DFT results

Formula  Theory  Remark  Result
a-SiO$_{2}$–TiO$_{2}$–MgO (87 mol% SiO$_{2}$, 7 mol% TiO$_{2}$, 6 mol% MgO)  a learned potential  -  density 2.248 g/cm³; number density 66.03 atoms/nm³; mean coordination of the cations 4.048
a-Si$_{0.69}$Y$_{0.19}$Al$_{0.12}$O$_{1.39}$N$_{0.3}$  r²SCAN+rVV10  a learned potential made the glass  density 3.150 g/cm³; Young's modulus 112 GPa; mean coordination of the cations 4.50; mean bond length 1.860 Å; formation energy -2.78 eV/atom
a-SnO$_{2}$–Ga$_{2}$O$_{3}$–ZnO (72.8 mol% SnO$_{2}$, 15.6 mol% Ga$_{2}$O$_{3}$, 11.6 mol% ZnO)  DFT (r2SCAN)  a learned potential made the glass  static dielectric constant 14.1
amorphous Ge35As5Se60  r²SCAN+rVV10  a learned potential made the glass  density 4.311 g/cm³; Young's modulus 18.3 GPa; mean coordination 2.73; mean bond length 2.401 Å; formation energy -0.172 eV/atom
a-Ta$_{2}$O$_{5}$–TeO$_{2}$ (23.5 mol% Ta$_{2}$O$_{5}$, 76.5 mol% TeO$_{2}$)  DFT (r2SCAN)  a learned potential made the glass  static dielectric constant 21.7
a-Al$_{2}$O$_{3}$–SiO$_{2}$ (55 mol% Al$_{2}$O$_{3}$, 45 mol% SiO$_{2}$)  r²SCAN with HSE06's shift  a learned potential made the glass  calculated Tauc gap 5.94 eV; refractive index at 633 nm 1.619
amorphous Ge28Ga8Se50Te14  DFT (r2SCAN)  a learned potential made the glass  static dielectric constant 12.0
a-MgO–SiO$_{2}$–Sc$_{2}$O$_{3}$ (56.5 mol% MgO, 38.7 mol% SiO$_{2}$, 4.7 mol% Sc$_{2}$O$_{3}$)  hybrid DFT (HSE06)  a learned potential made the glass  calculated gap with tail states 5.42 eV
a-Al$_{0.91}$Zr$_{0.09}$O$_{0.76}$N$_{0.53}$  r²SCAN with HSE06's shift  a learned potential made the glass  calculated Tauc gap 4.30 eV; refractive index at 633 nm 1.940
a-C$_{43}$H$_{41}$Si$_{16}$ (density 1.973 g/cm³)  r²SCAN+rVV10  a learned potential made the glass  Young's modulus 106 GPa; mean bond length 1.775 Å; formation energy 0.0897 eV/atom; pressure 3.1 GPa
a-SnO$_{2}$-Ga$_{2}$O$_{3}$-In$_{2}$O$_{3}$ (molar ratio 66.7:20:13.3)  r²SCAN+rVV10  a learned potential made the glass  density 6.310 g/cm³; Young's modulus 120 GPa; mean coordination of the cations 5.48; mean bond length 2.043 Å; formation energy -1.82 eV/atom
amorphous La65Ti27Hf8 oxide  DFT (r2SCAN)  a learned potential made the glass  static dielectric constant 23.6
a-BaO–Al$_{2}$O$_{3}$–SiO$_{2}$ (48.5 mol% BaO, 21.2 mol% Al$_{2}$O$_{3}$, 30.3 mol% SiO$_{2}$)  r²SCAN+rVV10  a learned potential made the glass  density 3.972 g/cm³; Young's modulus 56.2 GPa; mean coordination of the cations 5.30; mean bond length 2.302 Å; formation energy -3.21 eV/atom
a-Si$_{0.54}$Mg$_{0.46}$O$_{0.99}$N$_{0.37}$  DFT (r2SCAN)  a learned potential made the glass  static dielectric constant 8.22
a-SnO$_{2}$–ZnO–Al$_{2}$O$_{3}$–Ga$_{2}$O$_{3}$ (82.4 mol% SnO$_{2}$, 10.7 mol% ZnO, 4.3 mol% Al$_{2}$O$_{3}$, 2.7 mol% Ga$_{2}$O$_{3}$)  r²SCAN+rVV10  a learned potential made the glass  density 6.225 g/cm³; Young's modulus 125 GPa; mean coordination of the cations 5.62; mean bond length 2.042 Å; formation energy -1.85 eV/atom
a-La$_{2}$O$_{3}$–HfO$_{2}$–ZrO$_{2}$–SiO$_{2}$ (20.5 mol% La$_{2}$O$_{3}$, 37.3 mol% HfO$_{2}$, 30.1 mol% ZrO$_{2}$, 12 mol% SiO$_{2}$)  r²SCAN with HSE06's shift  a learned potential made the glass  calculated Tauc gap 5.43 eV; refractive index at 633 nm 2.039